With r2SCAN+rVV10, we obtain for the 8-formula-unit SrTiO3 perovskite supercell with 4 Ba substituted for Sr and 4 Zr for Ti (one SQS supercell, lattice and ions fully relaxed) (remark: not checked against measurements) a formation energy relative to 0.5 perovskite SrTiO3 + 0.5 perovskite BaZrO3 of 173.5 meV per formula unit.